Computed values

When tetragonal Zn5OSe4 (I-4m2) is calculated with r2SCAN, the lowest optical phonon frequency at Γ (imaginary shown as negative) is 50.73 cm⁻¹.
When tetragonal Li2CdSnSe4 (I-42m) is calculated with SevenNet-l3i5 (machine-learned potential), the lowest optical phonon frequency at Γ (imaginary shown as negative) is 54.69 cm⁻¹.